DFT results

Task: estimate the r2SCAN+U result for K2CoWO2(PO4)2 (space group P41212).
Answer: electron DOS effective mass 9.7 m_e, conduction-band effective DOS at 300 K 7.6e+20 cm⁻³, separation between the lowest conduction band and the next one of the same spin 0.00 eV, density of states effective mass of holes 16 m_e, effective density of states for holes at T = 300 K 1.7e+21 cm⁻³ and energy separation to the next valence band of the same spin 0.00 eV

Q: What does r²SCAN give for Ba2Pt6InGe (space group C2/m)?
A: The interband contribution to ε2 at 3 eV is 12 and the interband contribution to ε2 at 5 eV is 4.9.

Task: estimate the r2SCAN+rVV10 result for BaSrNiCu (space group R3m).
Answer: intensity reflection coefficient at 450 nm 48 %, intensity reflection coefficient at 550 nm 51 %, intensity reflection coefficient at 633 nm 47 % and intensity reflection coefficient at 650 nm 45 %

Q: What does r2SCAN+rVV10 give for InSbTe2 (space group P21/m)?
A: The Re(ε) at 633 nm is -4.2 and the imaginary part of the relative permittivity at 633 nm is 17.

Q: What does r²SCAN give for Zr6Fe2Al (space group Immm)?
A: The max. atomic-sphere spin moment ms is 1.92 μ_B.

Task: estimate the r2SCAN+rVV10 result for C12H11N5O6S (space group P-1).
Answer: hole effective mass at 12° from the normal to the ac plane 3.4 m_e and effective hole mass along a direction 7° from the a axis 19 m_e

Task: estimate the r²SCAN result for Gd3Mg3TlIn2 (space group P-62m).
Answer: DOS(EF) 0.12 per eV per atom

Task: estimate the r²SCAN result for Zr5C3As2 (space group R-3m).
Answer: DOS(EF) 0.39 per eV per atom

Task: estimate the r²SCAN result for HfNb4Ir5 (space group P4/mmm).
Answer: L* (CIELAB colour) 79, CIELAB a* -2, b* (CIELAB color) -4 and CIE 1976 a,b chroma 4

Task: estimate the HSE result for BaLaCrTiO6 (space group F-43m).
Answer: calculated electronic band gap 3.3 eV

Task: estimate the r²SCAN result for Ta3Zn2N (space group P4132) (remark: metallic, and in good metals electrons carry most of the heat).
Answer: B/G ratio 1.68, speed of longitudinal sound waves 5.44 km s⁻¹, transverse speed of sound 3.13 km s⁻¹, average sound velocity 3.48 km s⁻¹, Debye temperature (ΘD) 430 K and minimum lattice thermal conductivity κ_min 1.1 W/(m·K)

Task: estimate the r2SCAN shifted to the HSE06 gap+SOC result for Cs3Tl(SeO3)2 (space group P-3m1).
Answer: refractive index perpendicular to the c axis at 589 nm 1.88 and n (E ∥ c, λ = 589 nm) 1.78

Q: What does r2SCAN+SOC give for C5H5BO4 (space group P21/c)?
A: The spin-splitting energy ΔE (VB) is 0.00 meV, the linear spin-splitting coefficient for holes is 0.00 eV Å, the conduction-band spin splitting is 0.00 meV and the spin-splitting parameter α of the conduction band is 0.00 eV Å.

Q: What does r²SCAN give for Ba2RhNpS6 (space group C2/m)?
A: The saturation magnetization is 0.095 T.

Q: What does r2SCAN+rVV10 give for KIn2UBr8 (space group P2/m)?
A: The minimum uranium–bromine bond distance d_min is 2.76 Å, the minimum indium–bromine bond distance d_min is 2.84 Å and the minimum potassium–bromine bond distance d_min is 3.21 Å.

Task: estimate the r²SCAN result for Au4Al2Sn (space group R-3m).
Answer: C11 139 GPa, C12 93.7 GPa, C13 76.8 GPa, C33 153 GPa, C44 15.2 GPa and C14 -3.9 GPa

Task: estimate the r²SCAN result for YFe5 (space group F-43m).
Answer: Re(ε) at 633 nm -6.5 and imaginary part of the relative permittivity at 633 nm 28

Task: estimate the r²SCAN result for Rb5YbO4 (space group Pmmn).
Answer: enthalpy of formation -1.7 eV per atom

Q: What does r²SCAN give for NbV4Mn5 (space group P4/mmm)?
A: The shear modulus G is 79.2 GPa, the E is 190 GPa, the Poisson's coefficient ν is 0.20, the mass density is 6.90 g/cm³, the bulk modulus is 104 GPa and the universal anisotropy factor AU is 0.04.

Task: estimate the r2SCAN+U shifted to the HSE06 gap result for BaMnFeF7 (space group Cc).
Answer: index of refraction at 589 nm for light polarized 8° from the c-axis 1.58, index of refraction along b at a wavelength of 589 nm 1.61 and refractive index (589 nm, nearly ⊥ bc plane) 1.63

Task: estimate the r2SCAN+rVV10 shifted to the HSE06 gap result for C4H10Cl3N2O2U (space group P-1).
Answer: static refractive index n(0) 1.67, high-frequency dielectric constant 2.79, refractive index at 589 nm 1.70, static electronic birefringence 0.163, birefringence Δn at 589 nm 0.193 and Abbe number (νd) 23

Q: What does r²SCAN give for Fe2Pt6B (space group Fm-3m)?
A: The calculated electronic band gap is 0.0 eV.

Q: What does r²SCAN give for VP3 (space group Imm2)?
A: The incompressibility is 130 GPa.

Task: estimate the r2SCAN+rVV10 result for MnCr3Te8 (space group R-3m).
Answer: shear modulus G 11.9 GPa, E 31.9 GPa, Poisson's coefficient ν 0.34, mass density 6.38 g/cm³, bulk modulus 33.3 GPa and universal anisotropy factor AU 2.4